Calculations on an O atom (bonded to C; O-C 1.17 Å) of intact adsorbed CoCp(CO)2 on Ir(111)-(2×2) with 0.25 ML of O in fcc sites (surface coverage 0.98 nm⁻²) with r²SCAN ΔSCF on r²SCAN+rVV10 geometries (remark: not checked against measurements; partly dissociated, with a bond stretched by over 18%; at best metastable, as a reacted form is lower; a bond of the surface opens) yield a core-level O 1s binding-energy shift (relative to O bonded to C in gaseous CoCp(CO)2, after adding the adsorbate-free surface's work function) of -2.26 eV, an initial-state part of the O 1s shift (relative to O bonded to C in gaseous CoCp(CO)2, after adding the adsorbate-free surface's work function) of 0.37 eV and a final-state (screening) part of the O 1s shift (relative to O bonded to C in gaseous CoCp(CO)2, after adding the adsorbate-free surface's work function) of -2.63 eV.
Calculations on the gas-phase dissociative electron attachment e⁻ + InCl(OH)2 → In(OH)2⁻ + Cl with B2GP-PLYP-D3(BJ)//ωB97X-D3(BJ) (remark: not checked against measurements) yield a thermodynamic threshold (T = 0 K) of 1.29 eV.